| Crystal | Space group | Case | Functional | Remark | Result |
|---|---|---|---|---|---|
| gallium monoarsenide (GaAs) | F-43m, No. 216 | in biaxial tension in (100), equal strains in the plane, free along its normal | DFT-r2SCAN | - | stiffness of the softest long-wavelength acoustic mode at 18% biaxial strain 5.5 GPa |
| amorphous oxide of In and Zn in the atomic ratio 1:3 | - | In atom (with a share of the trapped electrons; neighbours O at 2.12, 2.15 and 2.16 Å; nearest metal Zn at 3.12 Å; 3.01 Å from the defect) at interstitial H (charge -1; as a hydroxyl; nearest metals Zn at 2.6 Å, In at 2.7 Å, In at 2.8 Å, Zn at 2.9 Å and Zn at 2.9 Å) | HSE06 on r²SCAN geometries | such values missed their lab check, which had only other elements; a learned potential made the glass; it may ionize in a larger cell; metals trap two of the electrons, and in HSE06 such forms are almost never as stable as charge +1 | ¹¹⁵In NMR quadrupolar coupling parameter C_Q 235 MHz; electric field gradient asymmetry parameter 0.66 |
| the gas-phase dissociative ionization e⁻ + GaOBr → GaO + Br⁺ + 2 e⁻ | - | - | B2GP-PLYP-D3(BJ)//ωB97X-D3(BJ) | not checked against measurements | thermodynamic threshold energy at 0 K 15.06 eV |
| amorphous InGaZnO4 of low density (5.24 g/cm³) | - | O atom (bonded to 1 In, 1 Ga and 1 Zn; 3.12 Å from the defect) at an O vacancy holding one H (charge +1; as H on metal; the missing O was bonded to 2 Ga and 1 Zn; nearest metals Ga at 1.8 Å, Ga at 1.9 Å, Zn at 2.6 Å, Zn at 3.0 Å and Zn at 3.2 Å) | HSE06 on r²SCAN geometries | such values missed their lab check; a learned potential made the glass | ¹⁷O C_Q 5.37 MHz |
| HCl adsorbate on Si(111) with a complete Si–F termination layer | - | coverage 0.87 per nm², intact | HSE06-D3//r²SCAN+rVV10 | not checked against measurements; an idealized termination | adsorption energy, defined as E(adsorbate/surface) − E(surface) − E(free adsorbate) -0.13 eV |
| aqueous reaction with reactants HF and SiH₂(OH)(SiH₃) and products SiH₂F(OH) and SiH₄ | - | undissociated molecules at 1 mol/L in pure water, no explicit solvent | LC-ωPBE-D3(BJ)/SMD//B3LYP-D4 | checked against only a few measurements; the continuum hydrates HF too weakly | reaction free energy at 25 °C -138.0 kJ/mol |
| bare Ru(0001) | - | dicarbonyl(cyclopentadienyl)(ethyl)ruthenium adsorbed on a full inhibitor layer of (dimethylamino)trimethylsilane (bound by SiMe3(NMe2) → SiC5H14N* + ½ H2; 1.9 per nm²), 1.57 nm² cell | rev-vdW-DF2//r²SCAN+rVV10 | not checked against measurements | adsorption energy for molecular (undissociated) adsorption, negative if favourable -0.46 eV |
| hydroxylated tetragonal SrTiO3(001), SrO-ended, with 3.3 OH that bridge two Sr and 3.3 lattice OH per nm² | - | etch step *Sr + *OH + HCl(g) → *Sr-Cl + H2O(g) (HCl turning OH into H2O, with its Cl going to Sr), 1.21 nm² cell | r²SCAN+rVV10 | the surface is metastable, as it has a lower form | bond length of the newly formed Sr–Cl bond in the product state 2.84 Å |
| gas-phase dissociative electron attachment e⁻ + SiF2(NHtBu) → SiF(NHtBu) + F⁻ | - | - | ωB97M-V//ωB97X-D3(BJ) | not checked against measurements | thermodynamic threshold energy at 0 K 1.03 eV |
| surface reaction H₂(ads) + O(ads) → OH(ads) + H(ads) on Mo(110) bearing 10.7 preadsorbed O per nm² | - | 1.12 nm² cell | optB88-vdW//rev-vdW-DF2 | the same calculation in rev-vdW-DF2 missed its lab check on clean surfaces' barriers; the layer has a lower arrangement that the search missed; the layer rearranges into a higher form than its reference, and a lower one may exist | E_act vs. separately adsorbed reactants 1.37 eV |
| a-SiO₂ (4.1 OH/nm²) | - | Al atom (bonded to O and 2 C, and to O of the surface) of intact adsorbed AlMe2(OiPr), coverage 0.69 per nm² | r²SCAN on r²SCAN+rVV10 geometries | one small patch, and a learned potential made the glass; the surface is metastable, as it has a lower form; at best metastable, as a reacted form is lower | Q_Bader of Al (ground state) 2.35 e; Bader charge on core-ionised Al, counting the hole's positive charge 2.55 e; Bader electrons gained by the adsorbate upon core-hole creation (overestimates the charge transfer) 0.16 |
| MnP-type palladium monogermanide | Pnma, No. 62 | r2SCAN structure, axes b < a < c | DFT-HSE06 | - | ρλ along the a axis at constant λ 12.9 ×10⁻¹⁶ Ω m²; resistivity–mean free path product for transport along b, constant-λ approximation 14.1 ×10⁻¹⁶ Ω m²; ρ₀λ product along c (constant mean free path approximation) 19.4 ×10⁻¹⁶ Ω m²; ρ0λ from the directionally averaged conductivity in the constant-mean-free-path approximation 15.0 ×10⁻¹⁶ Ω m² |
| freestanding (110)-oriented monoclinic HfO₂ (P21/c) thin film with a thickness of 5 cation layers | - | bare | r²SCAN+rVV10 | not checked against measurements | effective coordination number in cation layer 1, counted from the surface with the higher vacuum level 4.5; effective coordination number in cation layer 2, counted from the surface with the higher vacuum level 6.7; effective coordination number in cation layer 3, counted from the surface with the higher vacuum level 6.7; effective coordination number in cation layer 4, counted from the surface with the higher vacuum level 6.5; effective coordination number in cation layer 5, counted from the surface with the higher vacuum level 5.3 |
| amorphous 5:1:6 indium-gallium-zinc oxide | - | O atom (neighbours Ga at 1.97 Å (which has 5 O), Zn at 2.06 Å (5 O), In at 2.11 Å (5 O), In at 2.24 Å (6 O); 2.59 Å from the defect) at an O vacancy (charge 0; the missing O was bonded to 3 In and 1 Zn; nearest metals In at 1.5 Å, Zn at 1.8 Å, In at 2.3 Å, In at 2.9 Å and Zn at 3.3 Å) | LAK on r²SCAN geometries | such values missed their lab check; a learned potential made the glass | ¹⁷O C_Q -2.21 MHz; electric field gradient asymmetry parameter 0.84 |
| amorphous oxide of In and Ga in the atomic ratio 1:5 | - | In atom (neighbours O at 2.07, 2.07, 2.12, 2.13 and 2.37 Å; nearest metal Ga at 3.06 Å), defect-free, quenched sample 1 | r²SCAN ΔSCF | not checked against measurements; a learned potential made the glass | XPS chemical shift ΔEb of the In 3d level relative to its mean in the defect-free film 0.29 eV |
| the reaction Ti(CH3CH(CH3)O)4* + H* → Ti(CH3CH(CH3)O)3* + CH3CH(CH3)OH* on Si-terminated C49-TiSi2(021) (axes a < c < b) | - | - | harmonic transition-state theory on optB88-vdW//rev-vdW-DF2 | the same calculation in rev-vdW-DF2 missed its lab check on barriers; the saddle is only one stage's, and another may be higher; a lower path, on which other bonds change too, may exist; DFT didn't follow the whole path | 200 °C forward rate constant per site at unit coverages, log10(k/s⁻¹) -8.3; 300 °C forward rate constant per site at unit coverages, log10(k/s⁻¹) -4.4; 400 °C forward rate constant per site at unit coverages, log10(k/s⁻¹) -1.7; log10(k_rev/s⁻¹) at 300 °C, per site at unit coverages 2.3 |
| pristine RuAl(110) | - | reacted TiCl4 (split into Cl3Ti (on Al and Ru) and Cl (on Al and Ru)), coverage 1.00 per nm² | r²SCAN on r²SCAN+rVV10 geometries | other products may be lower | work function Φ of the adsorbate/substrate system 4.82 eV |
| 3C polytype of SiC (F-43m) in which tin substitutes for 0.926% of the carbon atoms (4.5×10²⁰ dopants per cm³) | - | periodic array of neutral dopants, at the undoped r2SCAN lattice, no spin-orbit coupling | DFT-r2SCAN | not checked against measurements | scattering potential of the dopant for conduction electrons (product of cell volume and r.m.s. matrix element, wave vector change 1.44 Å⁻¹, 0.00 eV from the band edge) 91 eV Å³ |
| Nb-doped InGaZnO₄ (R3m, 11.1% of Ga sites substituted, 1.4×10²¹ cm⁻³) | - | crystal with Ga and Zn in separate layers, periodic array of neutral dopants, at the undoped r2SCAN lattice, site symmetry m, no spin-orbit coupling | DFT-r2SCAN | not checked against measurements; another form is close in energy, and other methods may prefer it | mean energy of the second-lowest majority-spin Nb d level in the conduction band (above the valence band edge) 4.02 eV; bottom of the second-lowest majority-spin Nb d level in the conduction band (above the valence band edge) 3.72 eV; top of the second-lowest majority-spin Nb d level in the conduction band (above the valence band edge) 4.36 eV; filling of the second-lowest majority-spin Nb d level in the conduction band 0.0 %; share on Nb of the second-lowest majority-spin Nb d level in the conduction band 58 % |
| P42/nmc tetragonal HfO₂, Gd on 6.25% of cation sites, compensating O vacancies on 1.56% of O sites | - | clamped to the polar phase's (111) plane at -3% biaxial strain, in its own lowest orientation, one quasi-random Hf30Gd2O63 cell | HSE06 on r²SCAN+rVV10 geometries | not checked against measurements; the tetragonal cell is distorted, and is tetragonal only on average; 4f levels left out | calculated VBM–CBM gap (counting any defect levels) 5.49 eV |
| Al-decorated Σ3(112)/[1-10] STGB in fcc-Cu | - | substituting for Cu, 3.19 solute atoms per nm² | DFT-r2SCAN | - | d_min(Al-Cu) 2.52 Å; q_Bader(Al solute) 1.63 e; expansion normal to the boundary relative to the clean boundary 0.06 Å |
| free pair of neutral rubidium and xenon atoms | - | lowest electronic state found, classical scattering by the repulsive part of the potential, by centre-of-mass energy | scalar-relativistic LDA | not checked against measurements | momentum transfer cross-section σmt at a collision energy of 100 eV 6.08 Å²; momentum transfer cross-section σmt at a collision energy of 300 eV 3.57 Å²; momentum transfer cross-section σmt at a collision energy of 1000 eV 1.88 Å²; momentum transfer cross-section σmt at a collision energy of 3000 eV 0.987 Å² |
| clean Si(001)-2×1, with one C atom just under the site | - | reaction SiH3CH3(g) → SiH2CH3* + H* (dissociative adsorption) at the two atoms of one dimer (bare Si and bare Si), 2.36 nm² cell | HSE06-D3(BJ)//r²SCAN+rVV10 | not checked against measurements | adsorption energy before reaction (negative if bound) -0.76 eV; E(product) − E(separated reactants) -2.61 eV |
| amorphous 1:1:2 indium-gallium-zinc oxide | - | O atom (bonded to 1 In and 2 Ga at 1.84 to 2.05 Å), defect-free, quenched sample 1 | r²SCAN with semicore states | such values missed their lab check; a learned potential made the glass | ¹⁷O C_Q 5.84 MHz |